DFT results

formula & case & theory & remark & result \\
\hline
Ta(NH2)(HI)(ads) on nitrogen-terminated ε-TaN(10-11) & - & RPBE//rev-vdW-DF2 & the same calculation in rev-vdW-DF2 missed its lab check & formation energy (against Ta(s), HI(g), NH3(g) and H2(g)) -0.43 eV \\
a-Al2O3 with an OH site density of 7.2 sites/nm² & reaction [C6H5N]H* + AlMe3 → [C6H5N]AlMe2* + CH4 (AlMe3 = trimethylaluminium) at a full inhibitor layer of aniline (bound by aniline + OH* → C6H6N* + H2O; 4.5 per nm²), surface cell area 1.11 nm² & r²SCAN+rVV10 & one patch of a glass that a learned potential made; the slab has a lower form & reacting H-C distance at the transition state 1.41 Å; reacting Al-N distance at the transition state 1.98 Å; reacting N-H distance at the transition state 1.31 Å; reacting Al-C distance at the transition state 2.11 Å \\
fifth transition state in the aqueous cleavage of the Si-N bond of Si(NH2)2F-NHSiH3 (a cluster model of silicon nitride) by H3PO4 with H3O⁺ & 3 further explicit waters, etchant at 1 mol/L, its parts already together, associative path; at this point: H transfer & ωB97M-V/SMD//B3LYP-D4 & - & Si-N Wiberg bond order (bond to the leaving group) 0.48; intrinsic atomic orbital charge on the central Si 1.81 e; intrinsic atomic orbital charge on the leaving N -0.92 e \\
wurtzite ZnO(10-10) (initially clean) at a coverage of 8.9 HF/nm² & 1.34 nm² supercell & r²SCAN+rVV10 & a rebuilt layer, which a real surface needn't reach & mean Bader charge before the modification (lifted surface O bonded to 2 H of the added atoms) -1.24 e; mean Bader charge after the modification (lifted surface O bonded to 2 H of the added atoms) -1.24 e \\